Computed values

Crystal, Symmetry, Functional, Bulk modulus K [GPa]
tetragonal ordered YNbGe₀.₅Si₀.₅, P4mm, DFT-r2SCAN, 107
orthorhombic ordered SrGa₀.₇₅Al₀.₂₅, Pmm2, DFT-r2SCAN, 32
rhombohedral Sc₄Ru₂Cu, R3̄m, DFT-r2SCAN, 108
triclinic Na₂S₂O₇, P1̄, DFT-r2SCAN, 32
orthorhombic YMnGaO₅, Pbam, r2SCAN+U, 189
hexagonal Zr₆ZnAs₂, P6̄2m, DFT-r2SCAN, 124
monoclinic Ca₂ScHfP₄, P2/m, DFT-r2SCAN, 81
monoclinic Sr₂VS₄, P2₁/m, r2SCAN+rVV10, 39
orthorhombic Ti₂NbSnN, Cmcm, DFT-r2SCAN, 157
Ti2Co3Si2, R3m, DFT-r2SCAN, 200
tetragonal TiNbWZn, P4mm, DFT-r2SCAN, 167
tetragonal MgCo₂RhC, P4/mmm, DFT-r2SCAN, 172
orthorhombic TiNiAs, Pnma, DFT-r2SCAN, 177
TmMg₂ Laves phase, -, DFT-r2SCAN, 47
hexagonal Er₂CoAl₃, P6₃/mmc, DFT-r2SCAN, 92
trigonal TlPt₂Se₃, P3̄m1, DFT-r2SCAN, 32
rhombohedral AgIn₂SbO₆, R3, DFT-r2SCAN, 144
cubic PaBe₁₃, Fm3̄c, DFT-r2SCAN, 127
tetragonal Sc₄Ru₅Sn, P4/mmm, DFT-r2SCAN, 161
orthorhombic Ca₂CuGeSi₂, Fmmm, DFT-r2SCAN, 70
cubic Ba₄HfP₄, P4̄3n, r2SCAN+rVV10, 45
monoclinic NiCo₂SiO₄, Cm, r2SCAN+U, 128
orthorhombic MnPtZn₂, Pmmn, DFT-r2SCAN, 140
orthorhombic CaScSn₂, Amm2, DFT-r2SCAN, 56